Simulation summary

3C-carborundum (space group F-43m), Co atom occupying a Si lattice site (Co_Si), +1 charge state, excluding phonon scattering by free carriers | r²SCAN + T-matrix and Boltzmann transport (remark: this method missed its lab check on dopants that give free carriers; the defect's scattering is probably a little low; may not be converged in the phonon mesh) | concentration of defects at which the phonon thermal conductivity at 300 K falls by 10% 6.2e+18 per cm³ | concentration of defects at which the phonon thermal conductivity at 300 K falls by 50% 1.3e+20 per cm³